Calculated properties

Formula & Symmetry & Method & Result \\
\hline
Au2InSn3 & P-6m2, #187 & SevenNet-l3i5 (machine-learned potential) & volume per atom 25.3 A^3/atom \\
Ge2Si & I-4m2, #119 & PBEsol on HSE06 bands + spin-orbit coupling & electron mobility parallel to c at room temperature 286.8 cm²/(V s); Tr(μh)/3 at room temperature 1868 cm²/(V s); basal-plane hole mobility at room temperature 1866 cm²/(V s); μh (∥ c, 300 K) 1872 cm²/(V s) \\